Q: What does r2SCAN+rVV10 give for MgAlO(PO₄) [P2₁/c]?
A: The min ω_opt(Γ) is 82 1/cm and the maximum phonon frequency ω_max at Γ (with NAC) is 1222 1/cm.

Task: estimate the r²SCAN result for KMo3Se3 [P63/m].
Answer: min ω_opt(Γ) 40 1/cm and highest Γ-point phonon frequency without LO–TO splitting 300 1/cm